Computed values

Crystal, Case, Functional, Remark, Result
AlBr adsorbed on Al-terminated D023-ZrAl3(110), -, rev-vdW-DF2, "some starts fell apart, so it may be short-lived", shortest aluminum-aluminum bond from adsorbate to surface 2.55 angstrom; Al–Br bond length in the adsorbate 2.31 angstrom
Al(CH3CH(CH2)CH3)(CH2CHCH2) adspecies on the Al-terminated (100) surface of NiAl, -, rev-vdW-DF2, -, "shortest aluminum-aluminum bond from adsorbate to surface 2.72 angstrom; d_min(C–Al), adsorbate C to surface Al 2.03 angstrom; r_max(Al–C), adsorbate-internal bonds 2.55 angstrom; longest C-C bond length in the adsorbate 1.55 angstrom"
Al(N(CH3)2)3 adsorbed on Al-terminated RuAl(100) precovered with 1.9 acac per nm², "1.61 nm² cell, acac: acetylacetonate", rev-vdW-DF2, -, "shortest aluminum-aluminum bond from adsorbate to surface 2.56 angstrom; d_min(Al–Ru), adsorbate Al to surface Ru 2.63 angstrom; d_min(N–Al), adsorbate N to surface Al 2.04 angstrom; r_max(Al–N), adsorbate-internal bonds 1.98 angstrom; r_max(C–N), adsorbate-internal bonds 1.49 angstrom"